Simulation summary

According to rSCAN, WCo5PtAl (space group Amm2) (remark: doubtful: it includes the strain energy of another functional's geometry) has an energy of formation of -0.05 eV/atom. According to HSE06+D3, BiSF (space group P3m1) (remark: doubtful: it relaxed to a cell whose proportions differ from the given one's by over 8%) has an onset of strong absorption (10 per μm) of 3.423 eV, a reflectance at 589 nm of 20.39 %, a refractive index at 589 nm of 2.647, an extinction coefficient at 589 nm of 0.000, a refractive index at 193 nm of 2.060 and an extinction coefficient at 193 nm of 2.125.